## reaction of adsorbed MoF with adsorbed H to give adsorbed Mo and adsorbed HF on the (110) surface of molybdenum
rev-vdW-DF2 results
remark: the saddle is only one stage's, and another may be higher; DFT didn't follow the whole path
length of the breaking Mo-F bond in the transition state: 3.46 angstrom
d(F–H) at the transition state for the incipient bond: 0.97 angstrom
abs(ν<sub>imag</sub>) at the TS, rigid slab: 68 cm-1
net Bader charge of the adsorbate at the transition state: -0.21 e
ZPE difference between transition state and initial state: 0.04 eV

## MoF<sub>6</sub>* → MoF<sub>5</sub>* + F* on the Mo/N-terminated β-Mo<sub>2</sub>N(001) surface
rev-vdW-DF2 results
remark: the barrier may be too low, as DFT didn't follow the whole path
length of the breaking Mo-F bond in the transition state: 2.68 angstrom
abs(ν<sub>imag</sub>) at the TS, rigid slab: 120 cm-1
net Bader charge of the adsorbate at the transition state: -1.60 e
ZPE difference between transition state and initial state: -0.01 eV